{"formula": "MoOCl⁻ formation by electron attachment to gas-phase MoOFCl with loss of a neutral fluorine atom", "xc": "ωB97M-V//ωB97X-D3(BJ)", "remark": "not checked against measurements; a ground state's spin is unsure", "0 K thermochemical limit for the reaction [eV]": 4.12}
{"formula": "atomic F adsorbed on bare monoclinic ZrO2(-111)", "case": "at an adsorbate coverage of 0.75 per square nanometre", "xc": "ωB97M-V//r2SCAN+rVV10", "remark": "not checked against measurements", "binding energy to the surface (negative if bound) [eV]": -2.97, "adsorption energy per half F2 molecule consumed, free F2 as reference [eV]": -2.15}
{"formula": "monoclinic HfO2", "sg": "P21/c", "case": "vacancy on Hf's site, charge -4, no free-carrier scattering, averaged over directions", "xc": "r2SCAN + T-matrix and Boltzmann transport", "remark": "this method missed its lab check on dopants that give free carriers; the defect's scattering is probably a little low; the change in the bonds probably reaches beyond the atoms calculated; the host's anharmonic force constants fit less well than usual; a lower structure may have been missed; this charge state may not be the stable one", "κ_ph (T = 300 K, n_def = 1 × 10¹⁷ cm⁻³) [W/mK]": 13.0, "k_L (300 K, defect conc. 1e18 cm⁻³) [W/mK]": 12.9, "phonon contribution to the thermal conductivity at 300 K with 1 × 10¹⁹ defects per cm³ [W/mK]": 12.1, "κ_latt(300 K) at a defect concentration of 1×10²⁰ cm⁻³ [W/mK]": 8.31, "κ_L at 300 K with 1 × 10²¹ defects/cm³ [W/mK]": 3.56}
{"formula": "surface decomposition of SiI3N(CH3)2* to SiI2N(CH3)2* + I* on the Si termination of TaSi2(10-12)", "xc": "rev-vdW-DF2", "d(Si–I) at the transition state for the bond being cleaved [angstrom]": 2.69, "ν‡ (magnitude of the imaginary frequency, fixed slab) [cm⁻¹]": 46, "net atomic Bader charges summed over the adsorbate in the transition state [e]": -0.42, "zero-point energy correction to the forward activation energy [eV]": -0.01}